Calculated properties

clean W(110), surface W atom (bonded to 10 W, and to Cl of the adsorbate; level with the adsorbate-free surface's top heavy atom; one of 3 alike) beside adsorbed atomic Cl, coverage 0.88 per nm² by r²SCAN ΔSCF on r²SCAN+rVV10 geometries (remark: its lab check passed, but had no case like this) => binding energy of the W 4f7/2 photoemission line (zero at the Fermi level, calibrated using one measured line) 31.25 eV, W 4f7/2 core-level shift with respect to the substrate line -0.14 eV, W 4f7/2 initial-state shift vs. the substrate line 0.08 eV, ΔBE_final(W 4f7/2) vs. substrate peak -0.22 eV